With GGA-PBEsol, we obtain for SnIn2GeP4 (Fmm2) (-3% biaxial strain in the (001) plane) a density of states within about 0.2 eV of the Fermi energy of 0.154 states/eV per atom, a strain energy of 12.68 meV/atom and a mean in-plane stress σ∥ (positive = tensile) of -2.858 GPa.
Calculations on CrIBr2 (C2) (spins alternating (100) planes) with LDA yield a maximum local spin moment of 3.237 μ_B.
Calculations on NbTaCo3Ir (R3m) with MACE-MPA-0 (machine-learned potential) (remark: without LO-TO splitting) yield an ω_max(Γ) of 334 1/cm.
With MS2, we obtain for Y2FeCo3 (R-3m) a volume per atom of 15 Å³ per atom.
Calculations on C6Br4F8N2O6 (P-1) with r²SCAN yield a direction-averaged optical dielectric constant of 2.333 and an orientationally averaged refractive index in the long-wavelength limit of 1.527.
Calculations on Ti2Co3Cu (R-3m) with GGA-PBEsol yield a lowest optical-branch frequency at the BZ center (negative for an imaginary mode) of -83.97 1/cm.
With r²SCAN, we obtain for BaSrZrTaO6 (P4/nmm) (+2.25% shear strain between [001] and [110]) a calculated bandgap of 0.0 eV.
Calculations on C34H22S4 (C2/m) (at 1.5 GPa) with rVV10 yield a maximum distance from S to its first-shell neighbors of 1.762 angstrom and a volume change of -8.999 %.
Calculations on SiCl3At (Pmn21) (on the lattice of SiBr3At) with r²SCAN+D3(BJ) yield a calculated bandgap of 4.1 eV.
With r²SCAN, we obtain for Sc3InN4 (C2/c) (-1.5% biaxial strain in the (001) plane) a directionally averaged hole effective mass (harmonic mean) of 0.618 m0, a strain energy of 8.451 meV/atom and a mean in-plane stress σ∥ (positive = tensile) of -7.473 GPa.
With GW (G0W0 from PBE), we obtain for 10H-ZnS (P63mc) a calculated direct band gap of 3.172 eV. Measurements on ZnS (zincblende, F-43m) find a band gap of 3.68 eV (300 K).
Calculations on Rb2MgMnF6 (Fm-3m) (spins ferromagnetic) with MS2 yield a maximum local spin moment of 4.493 μ_B.